Crystal & Space group & System & Method & Remark & Result \\
\hline
KCr3O8 & C2/m & - & DFT (PBE) & doubtful & hole effective mass mh* harmonically averaged over directions 2.540 m0 \\
trigonal Al2 O6 Sc1 Y1 & P-3m1, #164 & - & r2SCAN meta-GGA & - & hole effective mass mh* harmonically averaged over directions 1.194 m0 \\
trigonal Mo2 Se1 Te3 & P3m1, #156 & (0001) in-plane biaxial strain of -1.5% & PBE+D3(BJ) & - & hole effective mass mh* harmonically averaged over directions 2.600 m0; strain energy per atom 5.950 meV per atom; average of the two in-plane principal stresses (tension taken as positive) -2.741 GPa \\
tetragonal Br4 K2 Pd1 & P4/mmm, #123 & - & r2SCAN meta-GGA & doubtful & hole effective mass mh* harmonically averaged over directions 3.568 m0 \\
monoclinic Ba1 O1 Se1 Zn1 & Pm, #6 & (001) in-plane biaxial strain of +1.5% & PW91 & - & hole effective mass mh* harmonically averaged over directions 0.706 m0 \\
BaMgTe2O7 & Ama2 & -1.5% uniaxial strain along [100] & DFT (PBEsol) & - & hole effective mass mh* harmonically averaged over directions 1.564 m0 \\
orthorhombic As3 Ga4 P1 & Pmm2, #25 & - & DFT-LDA & - & hole effective mass mh* harmonically averaged over directions 0.117 m0 \\
HfSn3O8 & I-42m & - & optB88-vdW & doubtful & hole effective mass mh* harmonically averaged over directions 1.737 m0 \\
tetragonal O6 Sn1 Sr2 Ti1 & P4mm, #99 & (001) in-plane biaxial strain of +0.75% & DFT (PBE) & - & hole effective mass mh* harmonically averaged over directions 1.103 m0 \\
tetragonal Ca1 O6 Sn2 Sr1 & P4/mmm, #123 & - & TPSS & doubtful & hole effective mass mh* harmonically averaged over directions 1.016 m0 \\
tetragonal Ca1 O6 Sr1 Zr2 & P4/mmm, #123 & - & DFT-LDA & doubtful & hole effective mass mh* harmonically averaged over directions 1.216 m0 \\
trigonal C2 K2 Pd1 & P-3m1, #164 & in the Rb2PdC2 lattice & DFT (PBEsol) & doubtful & hole effective mass mh* harmonically averaged over directions 0.730 m0 \\
monoclinic Cd3 O8 Sc2 Si1 & Cm, #8 & in the Cd3Ga2SiO8 lattice & DFT-LDA & - & hole effective mass mh* harmonically averaged over directions 1.319 m0 \\
demicheleite-(Cl) (BiSCl) & Pnma & -3% uniaxial strain along [010] & PBEsol+D3(BJ) & - & hole effective mass mh* harmonically averaged over directions 0.689 m0 \\
TlCdLaMoO6 & F-43m & - & AM05 & - & hole effective mass mh* harmonically averaged over directions 1.238 m0 \\
hexagonal O2 Si1 & P6222, #180 & - & DFT (PBE) & doubtful & hole effective mass mh* harmonically averaged over directions 3.024 m0 \\
trigonal In1 N2 Sc1 & P3m1, #156 & - & DFT (PBE) & - & hole effective mass mh* harmonically averaged over directions 0.425 m0 \\
orthorhombic Br1 S1 Sb1 & Pnma, #62 & (010) in-plane biaxial strain of +2% & PBE+D3 & - & hole effective mass mh* harmonically averaged over directions 0.794 m0 \\
monoclinic Ge1 N4 Si1 Sn1 & Pm, #6 & - & DFT (PBE) & doubtful & hole effective mass mh* harmonically averaged over directions 1.678 m0 \\
monoclinic O1 S3 Zn4 & Cm, #8 & (010) in-plane biaxial strain of -1.2% & PBE+D3(BJ) & - & hole effective mass mh* harmonically averaged over directions 0.392 m0; strain energy per atom 2.199 meV per atom; average of the two in-plane principal stresses (tension taken as positive) -1.607 GPa \\
monoclinic Hf1 O6 Pb2 Zr1 & Cm, #8 & - & DFT (PBEsol) & doubtful & hole effective mass mh* harmonically averaged over directions 0.925 m0 \\
tetragonal F4 Mn1 Zn1 & I41/a, #88 & - & DFT (PBE) & not the ground state; doubtful & hole effective mass mh* harmonically averaged over directions 5.359 m0 \\
MgPbSSe & R3m & -0.8% biaxial strain in the (11-20) plane & DFT-LDA & - & hole effective mass mh* harmonically averaged over directions 0.256 m0; strain energy per atom 1.064 meV per atom; average of the two in-plane principal stresses (tension taken as positive) -0.963 GPa \\
trigonal B1 Ga1 P2 & P3m1, #156 & - & vdW-DF-C09 & - & hole effective mass mh* harmonically averaged over directions 0.322 m0; Hill-averaged shear modulus GH 77.65 GPa; polycrystalline Young's modulus (Hill) 187.3 GPa; single-crystal elastic constant C11 208.3 GPa; single-crystal elastic constant C12 49.13 GPa \\